First-principles data

According to DFT (LDA), Mo8Ni (I4/mmm) has a mean density of states in a window of roughly ±0.2 eV centred on EF of 1.087 states/eV per atom.
According to TM, Sc₂AsSb (P6₃/mmc, No. 194) has a mean density of states in a window of roughly ±0.2 eV centred on EF of 0.244 states/eV per atom.
According to LAK, KBiSe₂ (P4/mbm, No. 127) has a mean density of states in a window of roughly ±0.2 eV centred on EF of 0.515 states/eV per atom.
According to DFT (PBEsol), Ni₂Ir₄GaAl (P4/mmm, No. 123) has a mean density of states in a window of roughly ±0.2 eV centred on EF of 1.083 states/eV per atom, a spin polarization around the Fermi energy of -20.79 %, a maximum local spin moment of 0.732 μ_B, an orbital moment m_orb of the most strongly magnetic element of 0.004 μ_B, an isotropic shear modulus μ (Hill approximation) of 83.34 GPa and an E_VRH of 225.9 GPa.
At the DFT (r2SCAN) level, MoCo2Al (Fm-3m) shows a mean density of states in a window of roughly ±0.2 eV centred on EF of 0.539 states/eV per atom, a mean Fermi velocity ⟨vF⟩ of 3.157 10⁵ m/s, a spin polarization around the Fermi energy of 95.50 % and a maximum local spin moment of 1.375 μ_B.
According to DFT (PBEsol), TiCo₂PtSi₅ (P3m1, No. 156) has a mean density of states in a window of roughly ±0.2 eV centred on EF of 0.453 states/eV per atom.
At the DFT (r2SCAN) level, hcp Li (P63/mmc) shows a mean density of states in a window of roughly ±0.2 eV centred on EF of 0.460 states/eV per atom and a mean Fermi velocity ⟨vF⟩ of 8.290 10⁵ m/s.
At the hybrid DFT (HSE06) level, NiCo₆Ge (P-6m2, No. 187) shows a mean density of states in a window of roughly ±0.2 eV centred on EF of 0.224 states/eV per atom, a spin polarization around the Fermi energy of -21.11 % and a maximum local spin moment of 2.000 μ_B.
According to DFT (r2SCAN), HfV₃C₃Si (R3m, No. 160) has a mean density of states in a window of roughly ±0.2 eV centred on EF of 0.634 states/eV per atom.
According to TASK, Ba₂PtAl (R3m, No. 160) has a mean density of states in a window of roughly ±0.2 eV centred on EF of 0.858 states/eV per atom and a mean Fermi velocity ⟨vF⟩ of 3.042 10⁵ m/s.
At the hybrid DFT (HSE06) level, La₂AgAuSn₄ (Amm2, No. 38) (fixed La₂AgAuGa₄ cell) shows a mean density of states in a window of roughly ±0.2 eV centred on EF of 0.346 states/eV per atom.
At the WC level, TiRhCoZn (F-43m, No. 216) shows a mean density of states in a window of roughly ±0.2 eV centred on EF of 0.200 states/eV per atom and a mean Fermi velocity ⟨vF⟩ of 3.729 10⁵ m/s.
At the DFT (PBEsol) level, TiTa₂Fe₃ (P4/mmm, No. 123) shows a mean density of states in a window of roughly ±0.2 eV centred on EF of 0.773 states/eV per atom, a spin polarization around the Fermi energy of 66.98 %, a maximum local spin moment of 1.010 μ_B, a MAE per atom (> 0 for easy axis) of -0.002 meV/atom, a magneto-crystalline anisotropy energy (MAE) per volume (positive values favour an easy axis) of -0.024 MJ/m³ and an orbital moment m_orb of the most strongly magnetic element of 0.023 μ_B.
According to PBEsol+SOC, LaCuO₃ (Pm-3m, No. 221) (pressurized to 16 GPa) has a mean density of states in a window of roughly ±0.2 eV centred on EF of 0.213 states/eV per atom.
At the HISS level, ScMo₅ (C2/m, No. 12) shows a mean density of states in a window of roughly ±0.2 eV centred on EF of 0.520 states/eV per atom.
At the GW (G₀W₀@PBEsol) level, cubic vanadium mononitride (pressurized to 8 GPa) shows a mean density of states in a window of roughly ±0.2 eV centred on EF of 0.824 states/eV per atom and a mean Fermi velocity ⟨vF⟩ of 4.465 10⁵ m/s.
According to DFT (r2SCAN), Cs₂CrBr₆ (Fm-3m, No. 225) (+1% [110] uniaxial strain) has a mean density of states in a window of roughly ±0.2 eV centred on EF of 1.611 states/eV per atom, a spin polarization around the Fermi energy of 49.93 %, a maximum local spin moment of 2.901 μ_B, an energy relative to the unstrained structure of 0.043 meV/atom and a longitudinal stress in uniaxial tension (+) or compression (−) of 0.093 GPa.
At the DFT (PBEsol) level, PtCu₅ (P4/mmm, No. 123) shows a mean density of states in a window of roughly ±0.2 eV centred on EF of 0.356 states/eV per atom.
At the DFT (PBEsol) level, In₂BSbAs₂ (Imm2, No. 44) (+1% [100] uniaxial strain) shows a mean density of states in a window of roughly ±0.2 eV centred on EF of 0.151 states/eV per atom, an energy relative to the unstrained structure of 0.420 meV/atom and a longitudinal stress in uniaxial tension (+) or compression (−) of 0.661 GPa.
According to DFT (PBEsol), Ag₃Sn₄ (P-3m1, No. 164) (remark: doubtful: the average over energy may be far from the value at the Fermi level itself, and can even change the other way) has a mean density of states in a window of roughly ±0.2 eV centred on EF of 0.390 states/eV per atom.
According to DFT (PBEsol), HfRh₄In₂Si (P4/mmm, No. 123) (+1% equibiaxial strain in (001)) has a mean density of states in a window of roughly ±0.2 eV centred on EF of 0.544 states/eV per atom, an energy relative to the unstrained structure of 1.772 meV/atom and a mean in-plane stress σ∥ (positive = tensile) of 1.814 GPa.
At the DFT (r2SCAN) level, In2AlN2Sb (P-3m1) shows a mean density of states in a window of roughly ±0.2 eV centred on EF of 0.166 states/eV per atom.
According to WC, PtFePdNi (P2/m, No. 10) has a mean density of states in a window of roughly ±0.2 eV centred on EF of 0.978 states/eV per atom, a mean Fermi velocity ⟨vF⟩ of 3.058 10⁵ m/s, a spin polarization around the Fermi energy of -62.07 % and a maximum local spin moment of 3.044 μ_B.
At the DFT (PBEsol) level, CoCu₃Al₂ (P4mm, No. 99) shows a mean density of states in a window of roughly ±0.2 eV centred on EF of 0.413 states/eV per atom.